First-principles data

* TlCr₂RhO₈ in P-3m1: r2SCAN+SOC valence spin splitting 0.00 meV, valence spin splitting coefficient α 0.00 eV Å, conduction spin splitting 0.00 meV, conduction spin splitting coefficient α 0.00 eV Å
* Cd₃(CO₃)(SeO₃)(OH)₂ in Pnma: r2SCAN+SOC valence spin splitting 0.00 meV, valence spin splitting coefficient α 0.00 eV Å, conduction spin splitting 0.00 meV, conduction spin splitting coefficient α 0.00 eV Å
* LaY₃O₆ in Ia-3: r2SCAN+SOC valence spin splitting 0.00 meV, valence spin splitting coefficient α 0.00 eV Å, conduction spin splitting 0.00 meV, conduction spin splitting coefficient α 0.00 eV Å
* SnGe₂As₃ in C2/m: r2SCAN+SOC valence spin splitting 0.00 meV, valence spin splitting coefficient α 0.00 eV Å, conduction spin splitting 0.00 meV, conduction spin splitting coefficient α 0.00 eV Å
* C12H10CrO3S in P21: r2SCAN+SOC valence spin splitting 0.00 meV, conduction spin splitting 0.00 meV
* Na₂SrF₄ in I4₁/amd: r2SCAN+SOC valence spin splitting 0.00 meV, valence spin splitting coefficient α 0.00 eV Å, conduction spin splitting 0.00 meV, conduction spin splitting coefficient α 0.00 eV Å
* C₉H₉ClN₂O₂ in P-1: r2SCAN+SOC valence spin splitting 0.00 meV, valence spin splitting coefficient α 0.00 eV Å, conduction spin splitting 0.00 meV, conduction spin splitting coefficient α 0.00 eV Å
* NaInP₂O₇ in C2: r2SCAN+SOC valence spin splitting 0.00 meV, conduction spin splitting 0.00 meV
* C₂₄H₂₄O₂S₆ in P-1: r2SCAN+SOC valence spin splitting 0.00 meV, valence spin splitting coefficient α 0.00 eV Å, conduction spin splitting 0.00 meV, conduction spin splitting coefficient α 0.00 eV Å
* Ca₂ZnWO₆ in C2/m: r2SCAN+SOC valence spin splitting 0.00 meV, valence spin splitting coefficient α 0.00 eV Å, conduction spin splitting 0.00 meV, conduction spin splitting coefficient α 0.00 eV Å
* CeAcN₂I in P2₁/m: r2SCAN+SOC valence spin splitting 0.00 meV, valence spin splitting coefficient α 0.00 eV Å, conduction spin splitting 0.00 meV, conduction spin splitting coefficient α 0.00 eV Å
* Ba₃Pb₂MgO₆ in P-3m1: r2SCAN+SOC valence spin splitting 0.00 meV, valence spin splitting coefficient α 0.00 eV Å, conduction spin splitting 0.00 meV, conduction spin splitting coefficient α 0.00 eV Å
* Cs₂SnAsH in P2₁/m: r2SCAN+SOC valence spin splitting 0.00 meV, valence spin splitting coefficient α 0.00 eV Å, conduction spin splitting 0.00 meV, conduction spin splitting coefficient α 0.00 eV Å
* K₂LiIrH₆ in P-3m1: r2SCAN+SOC valence spin splitting 0.00 meV, valence spin splitting coefficient α 0.00 eV Å, conduction spin splitting 0.00 meV, conduction spin splitting coefficient α 0.00 eV Å
* Cd₂Pt₃O₈ in R-3m: r2SCAN+SOC valence spin splitting 0.00 meV, valence spin splitting coefficient α 0.00 eV Å, conduction spin splitting 0.00 meV, conduction spin splitting coefficient α 0.00 eV Å
* K₃SbO₄ in P2/c: r2SCAN+SOC valence spin splitting 0.00 meV, valence spin splitting coefficient α 0.00 eV Å, conduction spin splitting 0.00 meV, conduction spin splitting coefficient α 0.00 eV Å
* C4H6O7Sr in P21: r2SCAN+SOC valence spin splitting 0.00 meV, conduction spin splitting 0.00 meV
* Ca₂GeP₂ in P2₁/c: r2SCAN+SOC valence spin splitting 0.00 meV, valence spin splitting coefficient α 0.00 eV Å, conduction spin splitting 0.00 meV, conduction spin splitting coefficient α 0.00 eV Å
* K₅OBr₂Cl in Immm: r2SCAN+SOC valence spin splitting 0.00 meV, valence spin splitting coefficient α 0.00 eV Å, conduction spin splitting 0.00 meV, conduction spin splitting coefficient α 0.00 eV Å
* Y₃Ag₃HfSe₈ in R-3m: r2SCAN+SOC valence spin splitting 0.00 meV, valence spin splitting coefficient α 0.00 eV Å, conduction spin splitting 0.00 meV, conduction spin splitting coefficient α 0.00 eV Å
* CaBe₂P₂ in P-3m1: r2SCAN+SOC valence spin splitting 0.00 meV, valence spin splitting coefficient α 0.00 eV Å, conduction spin splitting 0.00 meV, conduction spin splitting coefficient α 0.00 eV Å
* WO(P₂O₇) in C2/m: r2SCAN+SOC valence spin splitting 0.00 meV, valence spin splitting coefficient α 0.00 eV Å, conduction spin splitting 0.00 meV, conduction spin splitting coefficient α 0.00 eV Å
* NbI4 in Cmc21: r2SCAN+SOC valence spin splitting 0.00 meV, conduction spin splitting 6 meV
* Cd2Nb2O7 in Fd-3m: r2SCAN+SOC valence spin splitting 0.00 meV, valence spin splitting coefficient α 0.00 eV Å, conduction spin splitting 0.00 meV, conduction spin splitting coefficient α 0.00 eV Å